First-principles data

r2SCAN+rVV10 gives the reaction Sr-O + NH3 → Sr-NH2 + H-O of one molecule with one Sr-O bond in SrTiO3 (amorphous) (at one 2.41 Å bond picked for a low transition state, with the attacked Sr bonded to 7 O, and the leaving O to 2 Ti and 1 Sr at angles of 106° and 159° to the bond, with the molecule beside it, before it reacts) (remark: a learned potential made the glass; other bonds change too) a r(Sr_attacked–O_leaving) of 2.46 Å, a Sr–N_mol distance at the attacked Sr of 3.60 Å, a separation between the incoming molecule's N and the transferred H of 1.03 Å and a r(leaving O···transferred H) of 1.89 Å.
r2SCAN+rVV10 predicts that one H2 molecule in CaMgSi2O6 (amorphous) (at rest in the lowest-energy site of one cell, centered 2.13 Å from the nearest atom of the pristine glass, shortest contact H–O 2.17 Å) (remark: a learned potential made the glass; bonds of the glass change) has a net Bader charge on the molecule of -0.02 e, an intramolecular bond length of 0.755 Å, a largest single-atom displacement of the glass network of 0.61 Å and a glass strain energy of 0.08 eV.